Computed values

Compound & Symmetry & Case & Method & Remark & Result \\
\hline
triclinic C₆H₄BrNO₂ & P1, triclinic & external pressure of 2 GPa & rVV10 & - & conduction-band effective mass 3.75 mₑ \\
monoclinic Ge₆Si₅C₃ & Cm, monoclinic & +2% uniaxial deformation along [001] & LAK & - & theoretical band gap 0.00 eV \\
hexagonal ordered W₀.₅Mo₀.₅N & P6̄m2, hexagonal & fixed NbMoN₂ cell & DFT (PBEsol) & doubtful: the result may have an error that comes from the set-up or the analysis & second-order elastic constant C11 581.7 GPa; second-order elastic constant C12 172.2 GPa; second-order elastic constant C13 227.4 GPa; second-order elastic constant C33 687.4 GPa \\
orthorhombic PbHgSeTe & Pmm2, orthorhombic & - & WC & without LO-TO splitting & highest phonon wavenumber at q = 0 (without LO–TO splitting) 154 cm^-1 \\
TiAlO3 & Pnma & -3% uniaxial strain along [010] & r2SCAN meta-GGA & - & largest local magnetic moment (spin contribution) 0.920 Bohr magnetons; strain energy E_s 6.343 meV/atom; uniaxial stress (+ tensile, − compressive) -7.800 GPa \\
gamma-TiAl & P4/mmm, tetragonal & - & HSE06 hybrid DFT & - & average volume per atom 16.0 A^3/atom \\
BaZnO2 & P3121 & -2.4% biaxial strain in the (10-10) plane, other dimensions held & mBJ & - & orientationally averaged effective hole mass (harmonic average) 3.323 mₑ \\
cubic SrCd₅ & F4̄3m, cubic & - & DFT (PBEsol) & - & theoretical band gap 0.00 eV \\